Simulation summary

formula  symmetry  case  measured  functional  remark  result
Nb$_3$Au$_2$  I4/mmm  Sn-on-Au substitution (Sn$_{Au}$), 1 out of 10  -  r2SCAN  -  D(E) averaged from about 0.4 eV below to about 0.4 eV above E$_F$ 0.571 states/eV per atom
LaNi4B  P-31m  P substituting for B, 1 in 6  -  BEEF-vdW  -  D(E) averaged from about 0.4 eV below to about 0.4 eV above E$_F$ 0.617 states/eV per atom
La$_3$Co$_2$Sn$_7$  P2/m  Pt-on-Co substitution (Pt$_{Co}$), 1 out of 4  -  vdW-DF-cx  -  D(E) averaged from about 0.4 eV below to about 0.4 eV above E$_F$ 0.590 states/eV per atom
KLaTi$_2$O$_6$  P4/mmm  Hf-on-Ti substitution (Hf$_{Ti}$), 1 out of 8  -  PET-OMat-S+D3(BJ) (machine-learned potential)  -  ΔE$_{sub}$ -1.11 eV
orthorhombic ZnSiN2  Pna21  Bi substituting for Zn, 1 in 8  -  r2SCAN+D4  -  total spin magnetic moment of the cell 1 μ_B; maximum site-projected spin moment 0.166 μ_B
Nb$_6$Mo$_5$Ti  Immm  -  -  MACE-MPA-0 (machine-learned potential)  -  volume 16.9 Å³/atom
Ni$_3$ZnC  Pm$\bar{3}$m  B-on-C substitution (B$_{C}$), 1 out of 8  -  MACE-MPA-0 (machine-learned potential)  -  ΔE$_{sub}$ -0.58 eV
Co3Pt3Ni2  Immm  -  -  PBEsol  without LO-TO splitting  ω$_{max}$(Γ) 247 1/cm
Ti$_{23}$PbAu$_8$  I$\bar{4}$m2  -  -  HSE06  -  D(E) averaged from about 0.4 eV below to about 0.4 eV above E$_F$ 0.664 states/eV per atom
indium gallium zinc oxide (InGaZnO$_4$)  R3m  Au-on-In substitution (Au$_{In}$), 1 out of 4  -  PBEsol  -  computed E$_{LUMO}$ − E$_{HOMO}$ 0.096 eV
BaRh$_2$B$_2$ (101) surface  I4/mmm  11.0 Å thick layer  -  HISS+SOC  -  computed band gap 0.00 eV
Ti$_3$Ir$_2$NiAl$_3$  P$\bar{6}$2m  Si-on-Al substitution (Si$_{Al}$), 1 out of 9  -  HSE06  -  D(E) averaged from about 0.4 eV below to about 0.4 eV above E$_F$ 0.178 states/eV per atom
In$_3$Te$_4$  P$\bar{4}$3m  Sn-on-In substitution (Sn$_{In}$), 1 out of 12  -  LDA  -  D(E) averaged from about 0.4 eV below to about 0.4 eV above E$_F$ 0.417 states/eV per atom
V$_3$CoNi$_2$Si$_3$ (11$\bar{2}$0) surface  P3m1  7.4 Å thick layer  -  r2SCAN  -  work function Φ 4.18 eV
LaCo$_2$P$_2$ (100) surface  P4/nmm  8.0 Å thick layer  -  r2SCAN  -  work function Φ 3.81 eV
MgZnSiO$_4$  C2/m  In-on-Si substitution (In$_{Si}$), 1 out of 4  -  PBEsol  -  total spin magnetic moment of the cell 1 μ_B; maximum site-projected spin moment 0.216 μ_B
BaGeOsO$_6$  P312  -  -  r2SCAN+rVV10  doubtful: it includes the strain energy of another functional's geometry  E$_f$ -1.89 eV/atom
Cs2NaFeBr6  I4/mmm  neutral He interstitial, 30-atom cell, from the pure elements  -  HSE06  not the ground state; doubtful: it includes the strain energy of another functional's geometry  formation energy E$_f$ 0.46 eV
RuO2  Pa-3  -  -  vdW-DF-cx  -  D(E) averaged from about 0.4 eV below to about 0.4 eV above E$_F$ 0.549 states/eV per atom
BaPbVO$_4$  Cmcm  -  -  PBEsol  -  E$_f$ -2.22 eV/atom
Ga$_3$Al$_2$PAs$_4$ (010) surface  Cm  6.0 Å thick layer  -  r2SCAN  -  computed lowest direct bandgap 0.842 eV
chalcopyrite AGS  -  Se-on-Ag substitution (Se$_{Ag}$), 1 out of 8  undoped AgGaS2 (I-42d): band gap 2.75 eV (298 K)  r2SCAN  -  computed largest gap near E$_F$ 0.613 eV; computed E$_{LUMO}$ − E$_{HOMO}$ 0.598 eV
CaLaPt$_4$  F$\bar{4}$3m  Au-on-Pt substitution (Au$_{Pt}$), 1 out of 16  -  r2SCAN+rVV10  -  D(E) averaged from about 0.4 eV below to about 0.4 eV above E$_F$ 0.521 states/eV per atom
H$_2$VSeO$_5$  P$\bar{1}$  S-on-O substitution (S$_{O}$) (next to 1 Se and 2 V), 1 out of 20  -  DSH  doubtful  computed largest gap near E$_F$ 5.011 eV
CsRbHOCl  Cm  -  -  r2SCAN  -  m$_e$* 0.44 m_e
monoclinic NiCo$_2$Se$_4$ (001) surface  -  10.5 Å thick layer  -  r2SCAN  -  average nearest-neighbour interatomic distance 2.289 Å; slab thickness d between the centres of the outermost atoms 9.965 Å; closest atom–atom distance 2.220 Å
chalcopyrite ZGP  -  Cd-on-Zn substitution (Cd$_{Zn}$), 1 out of 10  undoped ZnGeP2 (chalcopyrite, I-42d): band gap 2.2 eV (298 K)  HSEsol  -  computed largest gap near E$_F$ 1.825 eV; computed E$_{LUMO}$ − E$_{HOMO}$ 1.825 eV
Ca2LaRh  Cmcm  -  -  PET-OMAD-S (machine-learned potential)  -  E$_f$ -0.34 eV/atom
YAlSi$_2$ (10$\bar{1}$1) surface  P$\bar{3}$m1  10.1 Å thick layer  -  r2SCAN  -  D(E) averaged from about 0.2 eV below to about 0.2 eV above E$_F$ 0.443 states/eV per atom
Sn$_7$Ge$_2$Si$_5$  Imm2  Ga-on-Sn substitution (Ga$_{Sn}$) (site 6 of 7), 1 out of 14  -  r2SCAN  -  unit-cell parameter a 4.166 Å; b 4.231 Å; c-axis lattice parameter 42.86 Å; average nearest-neighbor distance at the 4-coordinate dopant site 2.543 Å; volume change per atom -1.693 %
α-ruthenium tetraphosphide  P2$_1$/c  -  band gap 0.38 eV (r, CdP4 type, powder, 300 to 500 K, thermal gap, twice the resistivity activation energy, resistivity vs temperature)  evGW0@PBEsol  -  computed band gap 0.97 eV
TiIrZn2  F-43m  (110) surface, 10.8 Å film  -  PET-MAD-S 1.6 (machine-learned potential)  doubtful: the cell's symmetry or starting geometry may have kept it from a lower structure  γ$_{surf}$ 1.70 J m⁻²